Computed values

Compound, Symmetry, System, Functional, Lowering of its energy by relaxation [eV], Mean bond length within the island [Å], Mean height above the clean terrace [Å]
Cu, #225, "triangular Cu island of 15 atoms on the (111) surface, non-reconstructed, single atomic layer continuing the substrate stacking, 6×6 surface unit cell, A-step terminated (square microfacets)", GGA-PBEsol, 0.36, 2.468, 1.97